DFT results

We ran HSE06 on ferroelectric orthorhombic HfO2 ([001] axis strained uniaxially by -1.5%) and found that its first-shell O bond distance (max.) is 2.240 Å and its ⟨ε⊥⟩ is 0.329 %.